GeSi2N4 (Pm), -3% uniaxial strain along [100] / GGA-PBEsol / average volume per atom: 10.9 Å^3/atom
ordered Ta0.75Nb0.25Ru (No. 139) / GGA-PBE / theoretical electronic band gap: 0.00 eV
AuInLiSn (No. 216) / LDA / formation energy per atom: -0.26 eV atom⁻¹
Se4SnZr (No. 74), -1% biaxial strain in the (100) plane / GGA-PBE / average volume per atom: 27.4 Å^3/atom